| Crystal | Space group | Method | Lowest Γ-point phonon frequency excluding acoustic modes (imaginary reported as negative) [1/cm] |
|---|---|---|---|
| ZnCuScMg | F4̄3m | PET-OMat-S (machine-learned potential) | 103.7 |
| Hf2CoAu | P21/m | PBEsol | 59.42 |
| NiRhMg₂Sb₂ | Ibam | MACE-MPA-0 (machine-learned potential) | 42.02 |
| Al₂Ga₃InP₆ | C2 | MACE-MPA-0 (machine-learned potential) | 81.36 |
| In₃AgAu₂YCa₂ | Amm2 | PBEsol | 68.43 |
| Pd₂Pt₈Rh | C2/m | PBEsol | 81.86 |
| AuLaBa₂ | P4mm | PBEsol | 32.57 |
| La3Pt3P2 | Cmcm | PBEsol | 35.71 |
| Au₂V₃ | I4/mmm | PBEsol | 80.10 |
| Zn₂LaBaSi₂ | P3̄m1 | PBEsol | 72.92 |
| Zn₂Ni₂Ge | P3̄m1 | PBEsol | 122.9 |
| IrMnTi₄ | P4/mmm | PBEsol | 85.20 |